hybrid DFT (HSE06) run on TaV3Si2C2 (P3m1, No. 156), in the TaV3Ga2C2 lattice finished: density of states within about 0.2 eV of the Fermi level = 0.488 states/eV per atom
LDA (VWN) run on SrNiRuGe2 (I-4m2, No. 119), biaxial ε∥ = +3%, (001) plane finished: density of states within about 0.2 eV of the Fermi level = 0.566 states/eV per atom
rMS-RPBEl run on BaPdSbO6 (P312, No. 149) finished: density of states within about 0.2 eV of the Fermi level = 0.788 states/eV per atom
r²SCAN+SOC run on TiCrRu5Ir (Amm2, No. 38), under 16 GPa finished: density of states within about 0.2 eV of the Fermi level = 0.928 states/eV per atom
r²SCAN+rVV10 run on ZrPdAl (P63/mmc, No. 194) finished: density of states within about 0.2 eV of the Fermi level = 0.441 states/eV per atom
BEEF-vdW run on Ba2NiGe (R3m) finished: density of states within about 0.2 eV of the Fermi level = 0.840 states/eV per atom, mean Fermi velocity = 2.466 10⁵ m/s
optB86b-vdW run on SnCdSeTe (Pmn21, No. 31) finished: density of states within about 0.2 eV of the Fermi level = 0.274 states/eV per atom
OFR2 run on Zr3RhGa5 (P-62m) finished: density of states within about 0.2 eV of the Fermi level = 0.381 states/eV per atom
DFT (r2SCAN) run on Ba4Zn (I4/mmm, No. 139) finished: density of states within about 0.2 eV of the Fermi level = 1.418 states/eV per atom, shear modulus (Hill average) = 6.76 GPa, Young's modulus (Hill average) = 16.85 GPa, elastic constant C11 = 28.06 GPa, elastic constant C12 = 1.70 GPa, elastic constant C13 = 5.64 GPa
SOGGA11 run on V2CSn MAX phase (P63/mmc) finished: density of states within about 0.2 eV of the Fermi level = 0.850 states/eV per atom, shear modulus (Hill average) = 69.75 GPa, Young's modulus (Hill average) = 177.7 GPa, elastic constant C11 = 219.0 GPa, elastic constant C12 = 70.44 GPa, elastic constant C13 = 93.40 GPa
r²SCAN-L run on ordered Sc2P0.5As0.5Bi (P2/m, No. 10), sheared by +3.6% between the [010] and [001] axes finished: density of states within about 0.2 eV of the Fermi level = 0.240 states/eV per atom
DFT (PBEsol) run on hcp ruthenium metal, uniaxial [1-100] strain of -2% finished: density of states within about 0.2 eV of the Fermi level = 0.778 states/eV per atom, mean Fermi velocity = 6.717 10⁵ m/s, uniaxial stress, positive in tension = -11.58 GPa